Computed values

WPt3Ag2 (No. 123) was studied in PET-OMAD-S (machine-learned potential), where its atomic volume equals 15.5 Å^3/atom.
Co6Al5Ge (Cmmm) was studied in PBEsol, where its atomic volume equals 11.3 Å^3/atom.
Within r²SCAN, Co2NiPt3Si6 (No. 6) is found to have an atomic volume of 12.9 Å^3/atom.
Sn4GeS5Se5 (No. 8) was studied in r2SCAN+D3(BJ), where its atomic volume equals 24.0 Å^3/atom.
Ta5W4Pt (P4/mmm) was studied in MACE-MPA-0 (machine-learned potential), where its atomic volume equals 17.0 Å^3/atom.
Ba2PdAg3Ga4 (No. 115) was studied in PBEsol, where its atomic volume equals 22.1 Å^3/atom.
Within PBEsol, Al2SiTe (No. 122) is found to have an atomic volume of 26.2 Å^3/atom.
LaIr2Ge2 (No. 129) was studied in PBEsol, where its atomic volume equals 18.4 Å^3/atom.